Q: What does r2SCAN+rVV10 give for a neutral As atom on Si's site in H-terminated 4H-SiC(000-1) (periodic cell with a 0.98 nm² cross section) (remark: a state is metallic, and so sensitive to the k-mesh; a structure isn't fully relaxed)?
A: The mean length of the As atom's bonds to the host (in the second atomic layer) is 1.92 Å.

Task: estimate the r2SCAN+rVV10 result for a neutral As atom on P's site in clean InP(001) with the (2×4) mixed-dimer reconstruction (2.77 nm² slab cell).
Answer: ⟨d(As–host)⟩ for the bonds of As in the top atomic layer 2.65 Å, average bond length between As in the third atomic layer and its host neighbors 2.68 Å, mean length of the As atom's bonds to the host (in the fifth atomic layer) 2.63 Å and mean length of the As atom's bonds to the host (in the seventh atomic layer) 2.62 Å